Computed values

- ZnNiFeScO5 [P3m1]: r2SCAN+U calculated energy band gap 1.51 eV
- KMnTe2 [I-4m2]: r2SCANh calculated energy band gap 0.00 eV
- Sc2ZrTc [Cmcm]: r2SCAN calculated energy band gap 0.00 eV
- In4C [I4/mmm]: r2SCAN calculated energy band gap 0.00 eV
- Sc3Co3Sn2Ge [P-62m]: r2SCAN calculated energy band gap 0.00 eV
- B20 cobalt monosilicide: revTPSS calculated energy band gap 0.00 eV
- Na6BaI8 [Fm-3m]: HSE06 calculated energy band gap 4.57 eV
- Ti2SiO6 [P-1]: r2SCAN+rVV10 calculated energy band gap 3.39 eV